First-principles data

A Be–Li defect pair (Be_Ga–Li_i) in wurtzite gallium nitride (charge 0, atom: Li with 5 N at 1.88 to 2.29 Å, 1 Be at 2.10 Å and 5 Ga at 2.27 to 2.61 Å, part of the defect) was studied in PBEsol ΔSCF on r²SCAN geometries (remark: such values missed their lab check, which had only other elements), where its Li 1s core-level shift with respect to Li_Ga in the -2 charge state equals 3.08 eV.